DFT results

formula & symmetry & method & remark & mixing enthalpy with respect to P42/mmc PtS and P42/mmc PtSe [meV/atom] \\
\hline
Pt$_{4}$S$_{3}$Se & I$\bar{4}$2m, tetragonal & PET-OMAD-S (machine-learned potential) & doubtful: the cell and its end members may not have kept one structure & 12.97 \\
Pt2SeS & Fmmm & HISS & - & 24.98 \\